{"formula": "Mg3SeS2", "sg": "Immm", "case": "interstitial Mg", "xc": "r²SCAN with HSE06 band edges", "remark": "further charges may be stable", "zero-phonon transition energy for hole capture by the q = +1 defect [eV]": 2.90, "reorganization energy for hole capture by the q = +1 defect [eV]": 0.79, "average phonon energy for hole capture in charge state +1 [meV]": 35, "lower bound on the electron–phonon coupling strength (Huang–Rhys S) for hole capture at defect charge +1": 22.4, "classical barrier for nonradiative hole capture in charge state +1 [eV]": 1.40, "free-to-bound emission peak (radiative hole capture, initial q = +1) [eV]": 2.11}
{"formula": "La3AlO6", "sg": "Cmc21", "case": "Mg on La's site, site 8b at 0.19 0.39 0.04", "xc": "r²SCAN with HSE06 band edges", "remark": "further charges may be stable", "ZPL (e⁻ capture at q = 0) [eV]": 4.63, "Franck-Condon shift dFC for capture of an electron by a center of charge 0 [eV]": 1.66, "average phonon energy for electron capture in charge state 0 [meV]": 54, "lower limit on the Huang–Rhys factor for electron capture by a center of charge 0": 30.7, "classical activation energy for non-radiative electron capture by a centre of charge 0 [eV]": 1.32, "emission peak energy for radiative electron capture in charge state 0 [eV]": 2.97}
{"formula": "AlAgP2S6", "sg": "Fdd2, No. 43", "case": "As substitutional on S (As_{S}), Wyckoff position 16b at (0.01, 0.28, 0.84)", "xc": "r²SCAN with HSE06 band edges", "ZPL (e⁻ capture at q = 0) [eV]": 1.60, "Franck-Condon shift dFC for capture of an electron by a center of charge 0 [eV]": 0.41, "average phonon energy for electron capture in charge state 0 [meV]": 39, "classical activation energy for non-radiative electron capture by a centre of charge 0 [eV]": 0.86, "emission peak energy for radiative electron capture in charge state 0 [eV]": 1.19, "emission bandwidth at 300 K for electron capture by a center of charge 0 [eV]": 0.37}
{"formula": "Tm2Ti2O7", "sg": "Fd-3m", "case": "interstitial H", "xc": "r²SCAN with HSE06 band edges", "remark": "further charges may be stable", "zero-phonon transition energy for hole capture by the q = -1 defect [eV]": 2.86, "reorganization energy for hole capture by the q = -1 defect [eV]": 2.47}